Ca2In2Ga (C2/m, #12) by r2SCAN meta-GGA => resistivity times mean free path along worst axis 70.7 ×10⁻¹⁶ Ω m²